- amorphous In-Ga-Zn oxide (In:Ga:Zn = 2:1:1), O atom (bonded to 3 In; 3.68 Å from the defect) at interstitial H (charge +1; as a hydroxyl; nearest metals Ga at 2.5 Å, In at 2.6 Å, In at 2.6 Å, Zn at 2.8 Å and In at 2.9 Å): HSE06 on r²SCAN geometries (remark: such values missed their lab check; a learned potential made the glass; the sign means little, as η is near 1) ¹⁷O quadrupolar coupling constant C_Q -2.01 MHz
- α-cristobalite SiO2(101) with 4.9 single silanols per nm², reaction O-SiH3* + H2O → O-SiH2(OH)* + H2 (co-reactant's ligand exchange; following O-H* + SiH3(NiPr2) → O-SiH3* + HNiPr2; the grafted Si is bonded to one O of the surface), 1.63 nm² cell: transition-state theory on r²SCAN+rVV10 (remark: this method missed its lab check on barriers) log k (base 10, s⁻¹) referenced to the adsorbed state, T = 300 °C 1.2, log k (base 10, s⁻¹) referenced to the adsorbed state, T = 400 °C 2.6
- bare anatase TiO2(101), surface Ti atom (bonded to 5 O, and to Cl of the adsorbate; 0.8 Å below the adsorbate-free surface's top heavy atom) beside the adsorbed product of the step MoO2Cl2 → MoO2Cl* + Cl*, coverage 0.86 per nm²: PBEsol ΔSCF on r²SCAN+rVV10 geometries (remark: its lab check passed, but had no case like this; the product may have lower forms; less sure for a transition metal in a compound) Ti 2p3/2 BE shift from the substrate signal -0.18 eV
- amorphous In-Ga oxide (In:Ga = 1:1), Ga atom (bonded to 4 O; 3.05 Å from the defect) at an O vacancy (charge 0; the missing O was bonded to 1 In and 3 Ga; nearest metals In at 1.5 Å, Ga at 1.6 Å, Ga at 2.7 Å, Ga at 2.7 Å and Ga at 3.1 Å): HSE06 on r²SCAN geometries (remark: such values missed their lab check; a learned potential made the glass; includes a lasting rearrangement of the glass; the sign means little, as η is near 1) ⁷¹Ga quadrupolar coupling constant C_Q -14.8 MHz